Simulation summary

Calculations on Si2O(O2)3 (R-3m) with HSE06, on the structure from r²SCAN, of the electrons alone, at long wavelengths yield a birefringence Δn calculated with HSE06 of 0.136 and a n (HSE06) of 1.406.
With PBE0, we obtain for Ra2LuPaO6 (Fm-3m) a theoretical band gap of 6.23 eV.